Computed values

We ran r²SCAN-D4/SMD//B3LYP-D4 on the aqueous reaction H2O2 + GeH2(OH)(SnH3) → H2O + GeH2(OH)(OSnH3) (undissociated molecules at 1 mol/L in pure water, no explicit solvent) (remark: checked against only a few measurements) and found that its Gibbs free energy change for the reaction at 25 °C is -354.9 kJ mol⁻¹.